crystal; space group; system; functional; remark; electron effective mass [mₑ]
C7Cl5N; Pc; -; HSEsol; doubtful; 3.12
YLuO3; Pnma; +1.5% biaxial strain in the (100) plane; PBEsol; -; 0.44
B3 BeTe; -; (111) plane strained biaxially by +1.6%, remaining dimensions unchanged; HSE06; -; 0.35
C20H10N2; P-1; -; HSE06+D3(BJ); -; 3.18
TiGa4O8; C2/m; under 2 GPa; r2SCAN; -; 1.14
Hg3PI3; Pm; with the lattice vectors of Hg3AsI3; HSE12; -; 0.14
InGaAl8As4P6; Pm; -; r2SCAN; doubtful; 0.34
C16H12O2; P21/c; -; r²SCAN+rVV10; doubtful; 4.28